{"formula": "IrCs2F2Br4", "sg": "C2/m", "xc": "r²SCAN", "largest spin moment on one atom [μB]": 0.565}
{"formula": "VMoF6", "sg": "R-3", "case": "neutral Mo-on-V antisite, 32-atom cell", "xc": "GGA-PBEsol", "largest spin moment on one atom [μB]": 1.913}